formula  case  functional  remark  log10 of the reaction probability per collision from the gas (300 °C, if the layer doesn't block it)
reaction Ru(CH2CHCH2)2(cod)* → Ru(CH2CHCH2)(CH2CCH2)(cod)* + H* on Ru(0001) precovered with 1.9 CH2CHCH2 per nm²  1.59 nm² cell, cod: 1,5-cyclooctadiene  harmonic transition-state theory on optB88-vdW//rev-vdW-DF2  the same calculation in rev-vdW-DF2 missed its lab check on clean surfaces' barriers; any barrier to entering the layer is left out; may be too fast, as any rise to the separated fragments isn't counted  0.0